DFT results

crystal; space group; experiment; functional; remark; formation energy [eV/atom]
PtAgRu3; R3m; -; r2SCAN+rVV10; doubtful: it includes the strain energy of another functional's geometry; 0.24
VTaC2; P4/mmm; -; MACE-MPA-0 (machine-learned potential); -; -0.55
epsilon-titanium hydride; I4/mmm; formation enthalpy = -144.3 kJ/mol (298.15 K); rev-vdW-DF2; -; -0.53
MoAl5; R-3c; -; PET-OMat-S (machine-learned potential); -; -0.24
LiMgF3; Pm-3m; -; DFT (r2SCAN); doubtful: it includes the strain energy of another functional's geometry; -3.38
BiSb3Se3Te3; R3m; -; PBE+D3(BJ); -; -0.21
Sc4SeTe5; Cm; -; rev-vdW-DF2; -; -1.16
NaLaPb2O6; I-42m; -; DFT (PBE); -; -1.56
CsNbWO6; Imma; -; AM05; doubtful: it includes the strain energy of another functional's geometry; -2.51
In4Al2N3Sb3; Cm; -; SevenNet-l3i5 (machine-learned potential); -; 0.00
Mg2Hg4S3Se3; P3m1; -; DFT (r2SCAN); -; -0.63
HfV2Si6; C222; -; DFT (PBEsol); -; -0.54
Nb2TaCN2; P3m1; -; DFT (PBEsol); -; -1.03
HfReS2Se2; P3m1; -; DFT (r2SCAN); doubtful: it includes the strain energy of another functional's geometry; -0.81
RbNi2As2; I4/mmm; -; SevenNet-0 (machine-learned potential); doubtful: it relaxed to a cell whose proportions differ from the given one's by over 8%; -0.41
CuCrTiS4; Ima2; -; DFT (PBEsol); -; -0.95
FePtGeSi; P21; -; WC; doubtful: it includes the strain energy of another functional's geometry; -0.32
YPt2InSb; P4/nmm; -; PET-MAD-S 1.6 (machine-learned potential); -; -0.74
Na6CdI8; Fm-3m; -; r2SCAN+D3(BJ); -; -1.53
K2CuP; Cmcm; -; DFT (PBEsol); -; -0.32
InGaNAs; R3m; -; DFT-LDA; -; -0.21
Li2AuP; Cmcm; -; DFT (PBE); -; -0.60
SrSnO3; Imma; -; SevenNet-l3i5 (machine-learned potential); -; -2.21
MoReS3Se; P3m1; -; DFT-LDA; doubtful: it includes the strain energy of another functional's geometry; -0.68